Calculated properties

At the r2SCAN level, rhombohedral Fe2NiO6Ti [R3, #146] shows a largest atomic moment of 3.82 μB, a magnetisation of 0.93 T and a lead of parallel spins over the best other order of -106 meV per magnetic atom.